Calculations on single Pt atom on freestanding pristine monolayer 1T-PtSe<sub>2</sub> (adatom at its binding site) with r²SCAN+rVV10 (remark: this method missed its lab check) yield a distance from the sheet's mid-plane of 2.20 Å.
Calculations on one Ag atom on free-standing graphene with a single C vacancy (at the transition state for passing through) with r²SCAN+rVV10 yield a distance from the sheet's mid-plane of 0.00 Å, an electrons lost by Ag according to Bader charge analysis of 0.59 e, a Hirshfeld spin moment of Ag of 0.08 μ_B, a net spin magnetization of 1 μ_B, a shortest Ag–C distance d<sub>min</sub> of 1.87 Å and an energy required to deform the sheet of 3.06 eV.
With r²SCAN+rVV10, we obtain for one Ru atom on free-standing monolayer h-BN with a divacancy (at the transition state for passing through) (remark: the saddle is unconfirmed) a distance from the sheet's mid-plane of 0.31 Å, an electrons lost by Ru according to Bader charge analysis of 0.66 e, a Hirshfeld spin moment of Ru of 1.54 μ_B, a net spin magnetization of 2 μ_B, a shortest Ru–N distance d<sub>min</sub> of 1.91 Å and a shortest Ru–B distance d<sub>min</sub> of 1.93 Å.
Calculations on free-standing h-BN monolayer with one B vacancy and one Au adatom, at 2% biaxial tensile strain (adatom at its binding site) with r²SCAN+rVV10 (remark: this method missed its lab check) yield a distance from the sheet's mid-plane of 1.25 Å.